DFT results

| Compound | Symmetry | Method | Remark | Energy per atom referenced to the C2/c structure [meV/atom] |
|---|---|---|---|---|
| AsS | Fm$\bar{3}$m, #225 | HSE06+D3(BJ) | doubtful: it includes the strain energy of another functional's geometry | 419.7 |